Within HSE03, Sc2GeSiO7 [Cm] is found to have a calculated lowest direct bandgap of 6.296 eV.
ordered Ga<sub>0.25</sub>Al<sub>0.75</sub>As [Amm2] was studied in HSE06@PBE, where its calculated lowest direct bandgap equals 1.895 eV. In experiments on Ga0.25Al0.75As (alloy, F-43m), the smallest direct gap is 2.42 eV (300 K, Schottky barrier photoresponse).
Within HSE06@PBE, Pb<sub>4</sub>Sn<sub>3</sub>Te<sub>7</sub> [C2/m] (uniaxially strained by +1% along [100]) is found to have a calculated lowest direct bandgap of 0.653 eV.
antiperovskite ClNa<sub>3</sub>O ((111) plane strained biaxially by -1%) was studied in HSE06@PBE, where its calculated lowest direct bandgap equals 3.701 eV.
Within PBEsol0, ordered AlAs<sub>0.5</sub>Sb<sub>0.5</sub> [R3m] ((0001) plane strained biaxially by -0.75%) is found to have a calculated lowest direct bandgap of 1.856 eV.
Within GGA-PBE, BaO<sub>6</sub>SnZr<sub>2</sub> [P4/mmm] is found to have a calculated lowest direct bandgap of 3.110 eV.
AsI<sub>2</sub>RbSr<sub>2</sub> [P-6m2] was studied in rSCAN, where its calculated lowest direct bandgap equals 1.151 eV.
AlIn<sub>2</sub>N<sub>8</sub>Sc<sub>5</sub> [P2] ((001) plane strained biaxially by -2.25%) was studied in GGA-PBEsol, where its calculated lowest direct bandgap equals 1.196 eV.
ordered Ge<sub>0.375</sub>Si<sub>0.625</sub> [P3m1] (biaxially strained by -1.5% in the (0001) plane, cell otherwise fixed) was studied in GLLB-SC, where its calculated lowest direct bandgap equals 1.182 eV.
Within RPBE, tetragonal GeO<sub>2</sub> is found to have a calculated lowest direct bandgap of 1.648 eV. When it is measured, the band gap is 4.68 eV (rutile).
BrF<sub>3</sub> [Cmc2<sub>1</sub>] was studied in rev-vdW-DF2, where its calculated lowest direct bandgap equals 2.200 eV.
Within r2SCAN0, InGa3SeS3 [P3m1] (-1% uniaxial strain along [0001]) is found to have a calculated lowest direct bandgap of 2.933 eV.